{"compound": "niobyl arsenate", "space_group": "Pnma", "method": "PBE", "density [g/cm³]": 3.612, "mean distance to the nearest neighbour [Å]": 1.760, "lattice constant a [Å]": 11.79, "lattice constant b [Å]": 5.567, "lattice constant c [Å]": 6.944, "mean distance from Nb to its 6 nearest neighbours [Å]": 1.978}
{"compound": "TiBr3Cl", "space_group": "C2", "method": "r2SCAN+D3(BJ)", "density [g/cm³]": 3.797, "mean distance to the nearest neighbour [Å]": 2.383, "lattice constant a [Å]": 12.23, "lattice constant b [Å]": 7.495, "lattice constant c [Å]": 6.166, "β of the conventional cell [°]": 90.35}
{"compound": "SrSnO2", "space_group": "P21/c", "method": "PBEsol", "density [g/cm³]": 5.847, "mean distance to the nearest neighbour [Å]": 2.210, "lattice constant a [Å]": 5.074, "lattice constant b [Å]": 10.39, "lattice constant c [Å]": 5.140, "β of the conventional cell [°]": 92.60}
{"compound": "gallium scandium oxide GaSc₃O₆", "space_group": "R3", "method": "PBE", "density [g/cm³]": 4.343, "mean distance to the nearest neighbour [Å]": 2.029, "lattice constant a [Å]": 5.297, "lattice constant c [Å]": 14.19, "mean distance from Sc to its 6 nearest neighbours [Å]": 2.141}
{"compound": "MgZnGe₂O₆", "space_group": "R3", "method": "PBE", "density [g/cm³]": 5.379, "mean distance to the nearest neighbour [Å]": 1.923, "lattice constant a [Å]": 5.025, "lattice constant c [Å]": 14.02, "mean distance from Ge to its 6 nearest neighbours [Å]": 1.933}
{"compound": "In₂Ga₂AsN₃", "space_group": "Fmm2", "method": "PBEsol", "density [g/cm³]": 6.404, "mean distance to the nearest neighbour [Å]": 2.085, "lattice constant a [Å]": 7.018, "lattice constant b [Å]": 7.223, "lattice constant c [Å]": 9.945, "mean distance from N to its 4 nearest neighbours [Å]": 2.103}
{"compound": "magnesium cadmium zinc sulfide MgCd₃Zn₂S₆", "space_group": "C2", "method": "PBEsol", "density [g/cm³]": 4.221, "mean distance to the nearest neighbour [Å]": 2.409, "lattice constant a [Å]": 5.613, "lattice constant b [Å]": 17.10, "lattice constant c [Å]": 5.611, "β of the conventional cell [°]": 90.06}
{"compound": "La3Rh3Sn2Sb", "space_group": "Amm2", "method": "PBEsol", "density [g/cm³]": 9.005, "mean distance to the nearest neighbour [Å]": 2.884, "lattice constant a [Å]": 4.147, "lattice constant b [Å]": 12.91, "lattice constant c [Å]": 7.473, "mean distance from Sn to its 12 nearest neighbours [Å]": 3.156}
{"compound": "Pb₂SeSO₆", "space_group": "Pm", "method": "PBEsol", "density [g/cm³]": 6.870, "mean distance to the nearest neighbour [Å]": 1.813, "lattice constant a [Å]": 4.495, "lattice constant b [Å]": 5.408, "lattice constant c [Å]": 6.445, "β of the conventional cell [°]": 106.5}
{"compound": "tantalum niobium vanadium nitride Ta₃NbV₂N₆", "space_group": "P3", "method": "PBE", "density [g/cm³]": 10.42, "mean distance to the nearest neighbour [Å]": 2.038, "lattice constant a [Å]": 5.144, "lattice constant c [Å]": 5.715, "mean distance from V to its 3 nearest neighbours [Å]": 2.032, "mean distance from Nb to its 3 nearest neighbours [Å]": 2.023}
{"compound": "Bi₄Se₃S₂Te", "space_group": "Cm", "method": "PBE+D3(BJ)", "density [g/cm³]": 7.444, "mean distance to the nearest neighbour [Å]": 2.864, "lattice constant a [Å]": 19.25, "lattice constant b [Å]": 4.136, "lattice constant c [Å]": 7.140, "β of the conventional cell [°]": 97.08}
{"compound": "Ti₄Co₄Sb₃As", "space_group": "P-43m", "method": "PBE", "density [g/cm³]": 7.293, "mean distance to the nearest neighbour [Å]": 2.504, "lattice constant a [Å]": 5.824, "mean distance from Sb to its 4 nearest neighbours [Å]": 2.541, "mean distance from As to its 4 nearest neighbours [Å]": 2.466}
{"compound": "BST 50/50", "space_group": "Fm-3m", "method": "PBEsol", "density [g/cm³]": 5.689, "mean distance to the nearest neighbour [Å]": 2.129, "lattice constant a [Å]": 7.865, "mean distance from Sr to its 12 nearest neighbours [Å]": 2.781, "mean distance from Ba to its 12 nearest neighbours [Å]": 2.781}
{"compound": "ZnHgTe2", "space_group": "P-4m2", "method": "PBEsol", "density [g/cm³]": 6.939, "mean distance to the nearest neighbour [Å]": 2.688, "mean distance from Hg to its 4 nearest neighbours [Å]": 2.808, "mean distance from Zn to its 4 nearest neighbours [Å]": 2.649}
{"compound": "AlGa₇P₇Sb", "space_group": "Cm", "method": "PBE", "density [g/cm³]": 4.049, "mean distance to the nearest neighbour [Å]": 2.398, "lattice constant a [Å]": 26.87, "lattice constant b [Å]": 3.944, "lattice constant c [Å]": 6.827, "β of the conventional cell [°]": 104.7}
{"compound": "L12 AlCo₃", "method": "PBEsol", "density [g/cm³]": 7.715, "mean distance to the nearest neighbour [Å]": 2.494, "lattice constant a [Å]": 3.527, "mean distance from Al to its 12 nearest neighbours [Å]": 2.494, "mean distance from Co to its 12 nearest neighbours [Å]": 2.494}
{"compound": "Al₄As₃P", "space_group": "P-43m", "method": "PBE", "density [g/cm³]": 3.299, "mean distance to the nearest neighbour [Å]": 2.436, "lattice constant a [Å]": 5.678, "mean distance from P to its 4 nearest neighbours [Å]": 2.414, "mean distance from As to its 4 nearest neighbours [Å]": 2.474}
{"compound": "lithium aluminum gallium carbide Li₂AlGaC₂", "space_group": "P-4m2", "method": "PBEsol", "density [g/cm³]": 3.769, "mean distance to the nearest neighbour [Å]": 2.121, "mean distance from Al to its 4 nearest neighbours [Å]": 2.108}
{"compound": "hafnium molybdenum niobium carbide HfMo₂Nb₂C₅", "space_group": "Imm2", "method": "PBE", "density [g/cm³]": 9.211, "mean distance to the nearest neighbour [Å]": 2.215, "lattice constant a [Å]": 3.144, "lattice constant b [Å]": 4.466, "lattice constant c [Å]": 15.82, "mean distance from Mo to its 6 nearest neighbours [Å]": 2.225}
{"compound": "barium strontium zirconium oxide BaSrZr₂O₆", "space_group": "Amm2", "method": "PBE", "density [g/cm³]": 5.682, "mean distance to the nearest neighbour [Å]": 2.223, "lattice constant a [Å]": 4.203, "lattice constant b [Å]": 8.327, "mean distance from Zr to its 5 nearest neighbours [Å]": 2.095}
{"compound": "Ca₂TeSe", "space_group": "P4/mmm", "method": "PBEsol", "density [g/cm³]": 4.186, "mean distance to the nearest neighbour [Å]": 3.052, "mean distance from Se to its 6 nearest neighbours [Å]": 3.052, "mean distance from Te to its 6 nearest neighbours [Å]": 3.052}
{"compound": "Li8SeS3O16", "space_group": "P1", "method": "r2SCAN", "density [g/cm³]": 2.416, "mean distance to the nearest neighbour [Å]": 1.634, "lattice constant a [Å]": 4.992, "lattice constant b [Å]": 8.274, "lattice constant c [Å]": 8.504, "mean distance from S to its 4 nearest neighbours [Å]": 1.481}
{"compound": "palladium platinum nickel silicide Pd₃Pt₂NiSi₃", "space_group": "Pm", "method": "r2SCAN", "density [g/cm³]": 11.40, "mean distance to the nearest neighbour [Å]": 2.390, "lattice constant a [Å]": 6.300, "lattice constant b [Å]": 3.562, "lattice constant c [Å]": 6.343, "β of the conventional cell [°]": 119.3}
{"compound": "In₂Ga₂As₂SbP", "space_group": "Pm", "method": "PBEsol", "density [g/cm³]": 5.355, "mean distance to the nearest neighbour [Å]": 2.484, "lattice constant a [Å]": 5.910, "lattice constant b [Å]": 4.181, "lattice constant c [Å]": 8.429, "β of the conventional cell [°]": 90.19}